DFT results

We ran r2SCAN+D4 on C<sub>2</sub>H<sub>6</sub>Hg<sub>2</sub>O<sub>6</sub>S<sub>2</sub> (space group C2/c, monoclinic) (at 6 GPa) and found that its calculated minimum direct energy gap is 3.383 eV.
When CoAu3C6N6 (space group P-31m) is calculated with RS-DDH, the calculated minimum direct energy gap is 5.111 eV.